Computed values

beta-SiC, nickel dopant on a silicon site (Ni_Si), 3C polytype, charge -1, spin 3/2, about Td symmetry, nucleus: Ni with 4 C at 1.98 Å, part of the defect and with the most spin
functional: HSE
remark: not checked against measurements
C_Q(⁶¹Ni): 0.00 MHz